Calculated properties

clean Ru(10-10) slab, etch step Cl2(g) → 2 Cl (each on 2 Ru) (Cl2 breaking its Cl-Cl bond), 0.92 nm² surface cell / RPBE//r2SCAN+rVV10 (remark: not checked against measurements; its electronic state is in doubt; r2SCAN+rVV10's magnetism here may be an artefact) / reaction energy (from the separated reactants to the product) -4.45 eV